DFT results

DFT (r2SCAN) predicts that MnAl7Nb8O31F in #6 (element: Mn) has a field gradient Vzz at Mn of 3.50 10²¹ V/m², an asymmetry η of the gradient at Mn of 0.73, a quadrupole coupling of ⁵⁵Mn of 27.93 MHz and a frequency of ⁵⁵Mn's highest NQR line of 7.73 MHz.